{"formula": "AsScSr(100) surface", "sg": "#139", "case": "slab thickness = 6.6 Å", "xc": "r²SCAN", "work function φ [eV]": 3.01}
{"formula": "CrNi4Zr", "sg": "#216", "case": "neutral nickel antisite on the zirconium site (Ni_Zr), 24-atom supercell", "xc": "MS1", "remark": "not the ground state", "electronic DOS in a window of about ±0.4 eV centered on the Fermi energy [states/eV per atom]": 0.924, "spin polarisation near the Fermi level [%]": -7.35, "total spin magnetic moment of the cell [μB]": 21.55, "maximum atom-resolved spin moment [μB]": 3.385}
{"formula": "Ag2O6TeZn2(010) surface", "sg": "#12", "case": "slab thickness = 9.2 Å", "xc": "PBEsol", "ionisation energy [eV]": 5.21}
{"formula": "Ga2PdPtZr2(11-20) surface", "sg": "#187", "case": "slab thickness = 8.9 Å", "xc": "PBEsol", "work function φ [eV]": 4.65}